GGA-PBEsol predicts that the band of the antisymmetric deformation of GeH3 bonded to Sn (mixed with the antisymmetric deformation of GeH3 bonded to Si; 2 modes per cell) at the reacting site after the step Ge2H6(g) → GeH3* + GeH3* (at the two atoms of one dimer (bare Si and bare Sn)) on (2×1) Si(001) with H termination everywhere else (2.4 nm² surface cell) (remark: not checked against measurements; the product may have lower forms; rough, from few k-points) has an infrared intensity (per cell, summed over both in-plane directions) of 130 km/mol. GGA-PBEsol predicts that the band of the O-H stretch of OH bonded to Si (the higher in wavenumber of 2 such; one mode per cell) at the reacting site before the step La-O-H* + HfCl4 → La-O-HfCl3* + HCl (earlier: LaCp3 binds at O-H and loses Cp as CpH, then H2O replaces the grafted group's Cp with OH, releasing CpH (twice)) on α-cristobalite SiO2(101) with 4.9 single silanols per nm² (1.6 nm² cell) (remark: not checked against measurements; other bonds also changed, which the equation doesn't show) has an infrared intensity (per cell, field normal to the surface) of 47 km/mol. GGA-PBEsol gives the band of the C-C stretch of CH3 bonded to C (2 modes per cell) at the reacting site after the step ZnEt* → Zn* + Et* (earlier: ZnEt2 dissociates at its bond to Et) on bare Ru(0001) surface (1.0 nm² surface cell) (remark: not checked against measurements; the product may have lower forms) an infrared intensity (per cell, field normal to the surface) of 0.3 km/mol. GGA-PBEsol gives the band of the scissor of NH2 bonded to Si (2 modes per cell) at the reacting site after the step N-H* + SiPh(OMe)3 → N-SiPh(OMe)2* + MeOH on β-Si₃N₄(0001) functionalized with NH₂ at 6.0/nm² and NH at 6.0/nm² (1.5 nm² surface cell) (remark: not checked against measurements; the product may have lower forms; rough, from few k-points) an infrared intensity (per cell, summed over both in-plane directions) of 11 km/mol.